DFT results

t-ZrO2 (P42/nmc), polar-phase (101) in-plane lattice, ε_∥ = +1%, this phase in its lowest-energy epitaxial orientation | r2SCAN+rVV10 | mean biaxial stress (tension positive) 2.2 GPa